Compound & Space group & System & Functional & Result \\
\hline
PbSeS & P4/mbm, No. 127 & - & mBEEF & calculated band gap E_g 0.32 eV \\
C₈H₆O₂ & P2₁/c, No. 14 & - & rVV10 & calculated band gap E_g 2.65 eV \\
C₆H₈B₂O₄ & P-1, No. 2 & - & G0W0+BSE & electron–hole binding energy of the lowest direct excitonic state 1.492 eV; E_X (lowest bright state) 4.408 eV; BSE refractive index at 589 nm 1.741 \\
La₃B₂C₂N₂ & C2/m, No. 12 & (100) in-plane biaxial strain of -0.5% & r²SCAN & maximum first-shell bond length around lanthanum 2.863 Å; out-of-plane strain ε_⊥ for the (100) orientation 0.259 % \\